Computed values

Compound & Space group & System & Method & Remark & Formation enthalpy [eV] \\
\hline
monoclinic Na$_2$CaZn$_2$O$_4$ & No. 12 & neutral Zn self-interstitial (Zn$_{\mathrm{i}}$), relative to the pure elements, supercell of 27 atoms & r2SCAN & - & 1.88 \\
trigonal Ni$_2$AuIn$_2$ & No. 156 & neutral Ni vacancy (V$_{\mathrm{Ni}}$) (next to 4 Au, 4 In and 3 Ni), relative to the pure elements, supercell of 30 atoms & SevenNet-0 (machine-learned potential) & - & 0.35 \\
K2Pb2Ge2O7 & P-3 & neutral O vacancy (2-fold site), 26-atom cell, from the pure elements & LDA & - & 3.82 \\
tetragonal TaRu$_5$Al$_4$ & No. 123 & neutral Ru-on-Ta antisite defect (Ru$_{\mathrm{Ta}}$), relative to the pure elements, supercell of 40 atoms & HSE06 & doubtful: it includes the strain energy of another functional's geometry & 3.02 \\
monoclinic In$_7$P$_2$Sb$_5$ & No. 8 & neutral In-on-Sb antisite defect (In$_{\mathrm{Sb}}$) (site 4 of 5), relative to the pure elements, supercell of 42 atoms & MS1 & doubtful: it includes the strain energy of another functional's geometry & 1.32 \\
tetragonal Ti$_4$N$_3$ & No. 139 & neutral N vacancy (V$_{\mathrm{N}}$) (site 1 of 2), Ti-rich case, periodic cell with 35 atoms & HSE06 & doubtful: it includes the strain energy of another functional's geometry & 0.21 \\
La2Rh4AlGe3 & P-4m2 & neutral Ge vacancy (4-fold site), 30-atom cell, from the pure elements & r2SCAN & - & 1.83 \\
Zr4IrGa & P4/mcc & neutral Zr-on-Ga antisite, 24-atom cell, from the pure elements & r2SCAN & - & 2.12 \\
tetragonal KTl$_2$TaSe$_4$ & No. 121 & neutral Tl-on-Ta antisite defect (Tl$_{\mathrm{Ta}}$), relative to the pure elements, supercell of 32 atoms & PET-OMAD-S (machine-learned potential) & - & 3.19 \\
cubic Zr$_6$PtPd & No. 200 & neutral Pd-on-Zr antisite defect (Pd$_{\mathrm{Zr}}$), relative to the pure elements, supercell of 32 atoms & PBEsol & - & -0.76 \\
RbKSr2I6 & R3 & neutral Sr vacancy (site 2 of 2), 30-atom cell, from the pure elements & HSE06 & doubtful: it includes the strain energy of another functional's geometry & 7.75 \\
SbAsO$_3$ & - & neutral Sb vacancy (V$_{\mathrm{Sb}}$) in a sheet, relative to the pure elements, supercell of 30 atoms & LDA & doubtful: it includes the strain energy of another functional's geometry & 4.36 \\
orthorhombic La$_2$TaN$_3$O & No. 71 & neutral Ta vacancy (V$_{\mathrm{Ta}}$), relative to the pure elements, supercell of 35 atoms & SevenNet-l3i5+D3(BJ) (machine-learned potential) & - & 10.52 \\
orthorhombic Nb$_2$CN & No. 36 & neutral C-on-N antisite defect (C$_{\mathrm{N}}$), relative to the pure elements, supercell of 32 atoms & r²SCAN+SOC & doubtful: it includes the strain energy of another functional's geometry & 2.27 \\
tetragonal Co$_2$PtNi$_2$Al$_5$ & No. 99 & neutral Al vacancy (V$_{\mathrm{Al}}$) (next to 5 Al, 4 Co and 4 Pt), relative to the pure elements, supercell of 40 atoms & MACE-MPA-0 (machine-learned potential) & - & 2.18 \\
InSbSe$_3$ & - & neutral Se vacancy (V$_{\mathrm{Se}}$) (next to 1 In and 2 Sb) in a sheet, relative to the pure elements, supercell of 20 atoms & PBEsol & doubtful & 1.51 \\
tetragonal IrCu$_2$Al$_3$ & No. 123 & neutral interstitial N atom (N$_{\mathrm{i}}$), relative to the pure elements, supercell of 24 atoms & PBEsol & - & 0.63 \\
triclinic Sc$_2$Bi$_3$SbTe$_9$ & No. 1 & neutral Bi vacancy (V$_{\mathrm{Bi}}$) (site 1 of 3), relative to the pure elements, supercell of 30 atoms & rVV10 & - & 1.78 \\
TiCo4Pt & F-43m & neutral Co vacancy, 24-atom cell, from the pure elements & SevenNet-0 (machine-learned potential) & - & 0.77 \\
trigonal NbWS$_2$Se$_2$ & No. 156 & neutral W self-interstitial (W$_{\mathrm{i}}$), relative to the pure elements, supercell of 48 atoms & optB88-vdW & - & 5.05 \\
tetragonal MgIn$_{12}$Sn$_3$ & No. 123 & neutral In vacancy (V$_{\mathrm{In}}$) (site 2 of 5), relative to the pure elements, supercell of 32 atoms & r2SCAN & - & 0.42 \\
monoclinic Ti$_3$WGeSi$_7$ & No. 3 & neutral Si vacancy (V$_{\mathrm{Si}}$) (site 6 of 7), relative to the pure elements, supercell of 36 atoms & PBEsol & - & 2.54 \\
SnGe & R3m & neutral Sn vacancy (site 5 of 7), 42-atom cell, Ge-rich & PET-OMAD-S (machine-learned potential) & - & 0.80 \\
hexagonal WSTe & No. 187 & neutral S-on-W antisite defect (S$_{\mathrm{W}}$) (next to 6 S), relative to the pure elements, supercell of 24 atoms & HSE06+D3(BJ) & doubtful: it includes the strain energy of another functional's geometry & 4.91 \\